- tetragonal Y2PdCu3Ga4 (space group P-4m2, No. 115): v2-sregTM average DOS within approximately ±0.2 eV of the Fermi level 0.495 states/eV per atom
- rock-salt tin monophosphide: LDA (remark: without LO-TO splitting) highest phonon wavenumber at q = 0 (without LO–TO splitting) 139 cm⁻¹
- trigonal HfWNbC3 (space group P3m1, No. 156): PBEsol E_f -0.54 eV/atom
- rhombohedral Hg3ZnSTe3 (space group R3m, No. 160), shear strain of +3.6% between the [11-20] and [0001] directions: Stillinger-Weber (force field) energy relative to the unstrained structure 1.763 meV per atom, shear component of the stress tensor 0.519 GPa
- Ag9Cu3Sn4 (space group Pm), -4.5% biaxial strain in the (010) plane: r²SCAN average volume per atom 17.1 Å³ per atom
- monoclinic Hf2ZrTiN4 (space group C2/m, No. 12), -3% (100) biaxial strain: PBEsol average DOS within approximately ±0.2 eV of the Fermi level 0.335 states/eV per atom, energy relative to the unstrained structure 32.27 meV per atom, average in-plane stress (tensile positive) -16.22 GPa
- tetragonal Nb2V2Si4As3P (space group I4mm, No. 107): r²SCAN E_f -0.55 eV/atom
- monoclinic CuSnS3 (space group P21/m, No. 11): PBEsol+DMFT largest lasting magnetic moment of any d shell in the paramagnetic regime 0.051 μ_B, largest instantaneous d-shell moment m_inst 0.504 μ_B, effective mass enhancement 1.033
- orthorhombic Nb2WReS8 (space group Pmm2, No. 25), Pmm2 ordering, 0% unlike pairs: rVV10 average volume per atom 19.1 Å³ per atom
- rhombohedral Mg2PdCu3 (space group R-3m, No. 166): TASK average DOS within approximately ±0.2 eV of the Fermi level 0.286 states/eV per atom
- tetragonal Rb2SnH5F (space group I4mm, No. 107): PET-MAD-S 1.6 (machine-learned potential) second-order elastic constant C44 8.07 GPa, Poisson's ratio νH in the Hill approximation 0.264, longitudinal sound velocity vl (polycrystalline) 2.772 km s⁻¹, transverse wave speed cT in a polycrystalline solid 1.571 km s⁻¹, Debye temperature from elastic constants 199.1 K
- trigonal Ag8CuSn3 (space group P3m1, No. 156): r2SCAN+D3(BJ) a 3.032 Å, cell parameter along the c axis 28.48 Å, crystal density 9.395 g/cm3, average nearest-neighbour interatomic distance 2.842 Å, shortest Cu nearest-neighbour distance 2.629 Å, distance from Cu to its farthest first-shell neighbor 2.636 Å